DFT results

HSE run on θ-Al2O3 [No. 12], substitutional Mg on the Al site (Mg_Al), most favourable atomic arrangement for each defect charge (remark: the supercell may bias an open shell's anisotropy; not checked against measurements) finished: dE_f/dε for biaxial strain in the (001) plane, tension positive, q = 0 = -123 meV/%, slope of defect formation energy vs. axial tensile strain, uniaxial stress in the [100] direction, q = 0 = -25 meV/%
optB88-vdW//rev-vdW-DF2 run on BH2N(C(CH3)(NCH3))(CH3)* → BHN(C(CH3)(NCH3))(CH3)* + H* on the Ru(10-15) surface (remark: not checked against measurements; a bond is so stretched that an adsorbate may be little more than its pieces) finished: surface reaction energy ΔE, each adsorbate in its own cell = -0.29 eV
RPBE//rev-vdW-DF2 run on the reaction SiCl2F2* → SiClF2* + Cl* on Si-terminated Mo3Si(110) (remark: DFT didn't follow the whole path) finished: apparent activation energy relative to the gas-phase reactant = 0.86 eV
HSE06+rVV10 on r2SCAN+rVV10 geometries run on lone Ru atom on a substrate-free pristine 1T-PtS2 single layer (remark: not checked against measurements; may not be converged; assumes that the spin changes freely) finished: permeation barrier across the sheet, referenced to the lowest-energy site = 2.02 eV
DD-r2SCAN run on wurtzite ZnO [P63mc], vacancy of O next to a vacancy of O, in its lowest form at each charge (remark: the pair may not be bound; its two charges lie on unlike sites or axes; not checked against measurements) finished: (+2/0) thermodynamic transition level above the valence band edge = 2.22 eV, rate of change with pressure of E_T − E_V for the (+2/0) level = -66 meV/GPa, linear pressure coefficient of E_CBM − ε(+2/0) = 82 meV/GPa
r2SCAN+rVV10 run on OH-terminated α-cristobalite SiO2(101), 4.9 single SiOH/nm², reaction O-Sn(NMe2)3* + H2O + H2O → O-Sn(NMe2)2(OH)* + HNMe2 + H2O (co-reactant's ligand exchange; following O-H* + Sn(NMe2)4 → O-Sn(NMe2)3* + HNMe2; the grafted Sn is bonded to one O of the surface), lateral cell area of 1.63 nm² finished: lower bound on the magnitude of the imaginary frequency at the transition state = 654 cm-1
ωB97M-V/SMD//B3LYP-D4 run on acidic Si–O hydrolysis (cluster: SiF3-OSi(OSiH3)3, model for: SiO2, etchant: aq. H3O⁺), 3 additional explicit H₂O, etchant at 1 mol L⁻¹, associative reaction path (remark: this method missed its lab check; probably too high, as the hydronium must stay beside the bond) finished: ΔE(IM3, adduct) relative to separated reactants = -21.9 kJ/mol, electronic energy ΔE of transition state 4 (Si–O bond rupture) referenced to the free reactants = -20.3 kJ/mol, electronic energy change from the isolated reactants to the product complex = -21.0 kJ/mol
PBEsol ΔSCF on r2SCAN+rVV10 geometries run on Ge(100)-(2×1) slab with one OH at the same end of every dimer in a row and one H at the opposite end, surface Ge atom (bonded to H and 3 Ge; 1.6 Å below the surface's top heavy atom; one of 4 alike) (remark: a 3p hole stands in for the 3d one) finished: germanium 3d5/2 ionisation energy referred to the vacuum level and calibrated against one measured line = 33.94 eV, XPS chemical shift of Ge 3d5/2 from the substrate component = 0.07 eV